First-principles data

r2SCAN predicts that Cu (fcc) sigma-9 (114)[1-10] symmetric tilt boundary containing P (replacing Cu at the grain-boundary plane, solute density 1/1.08 nm⁻²) (remark: this method missed its lab check) has an impurity segregation energy with respect to the substitutional position in bulk Cu (negative = attractive) of -0.22 eV.